First-principles data

SrCaInN (Cmcm), (001) surface, 4.9 Å film; r²SCAN+SOC; calculated electronic band gap: 0.00 eV
ScIn2N3 (P3m1); DD-r²SCANH; calculated max. energy gap near E_F: 1.745 eV; calculated highest occupied to lowest unoccupied eigenvalue gap: 1.745 eV